First-principles data

When CuInSiO$_4$ (space group Imma) is calculated with GGA-PBEsol, the lowest zone-center optical phonon frequency (negative if imaginary) is -26.56 cm-1.
When alpha-cristobalite silica (space group P4$_1$2$_1$2) (under biaxial strain of -0.5% in the (001) plane) is calculated with r²SCAN, the lowest zone-center optical phonon frequency (negative if imaginary) is 54.31 cm-1.
When BaP3 (space group C2/m) is calculated with r²SCAN, the lowest zone-center optical phonon frequency (negative if imaginary) is 68.00 cm-1.
When SrCaI$_4$ (space group P2/m) (under biaxial strain of -1% in the (100) plane) is calculated with SevenNet-0+D3(BJ) (machine-learned potential), the lowest zone-center optical phonon frequency (negative if imaginary) is 34.42 cm-1.
When Mg$_4$Au$_4$GaHg$_3$ (space group P$\bar{4}$3m) is calculated with AM05, the lowest zone-center optical phonon frequency (negative if imaginary) is 43.87 cm-1.
When Au$_2$InScSe$_3$S (space group P1) is calculated with r²SCAN, the lowest zone-center optical phonon frequency (negative if imaginary) is 43.05 cm-1, the mean clamped-ion dielectric constant is 8.857 and the orientationally averaged refractive index in the long-wavelength limit is 2.976.
When PtSBr2 (space group P21/m) (+1% biaxial strain in the (100) plane) is calculated with r2SCAN+rVV10, the lowest zone-center optical phonon frequency (negative if imaginary) is 36.89 cm-1.
We ran r²SCAN on In$_2$AlNAs$_2$ (space group P3m1) and found that its lowest zone-center optical phonon frequency (negative if imaginary) is 39.70 cm-1.
We ran HSE on La$_2$PtSe (space group R$\bar{3}$m) and found that its lowest zone-center optical phonon frequency (negative if imaginary) is 66.96 cm-1.
We ran GGA-PBEsol on CdAlGaSe$_3$Te (space group P1) and found that its lowest zone-center optical phonon frequency (negative if imaginary) is 56.73 cm-1, its mean clamped-ion dielectric constant is 7.650 and its orientationally averaged refractive index in the long-wavelength limit is 2.766.
We ran EAM (force field) on Ta$_5$Mo$_3$ (space group P4/mmm) and found that its lowest zone-center optical phonon frequency (negative if imaginary) is 58.78 cm-1.
We ran MACE-MPA-0 (machine-learned potential) on Sr$_2$AuAs (space group R3m) and found that its lowest zone-center optical phonon frequency (negative if imaginary) is 47.33 cm-1.